ZrAl3-type Pd3In, (114) surface plane by RPBE → RPBE molecular adsorption energy of H2S -0.30 eV
tetragonal RaPd2P4 (radium palladium phosphide) (space group I4/mmm), (211) surface plane by RPBE → RPBE molecular adsorption energy of H2S -0.23 eV
Pd4AuB (space group C2/c), (20-1) surface by RPBE → RPBE molecular adsorption energy of H2S -0.26 eV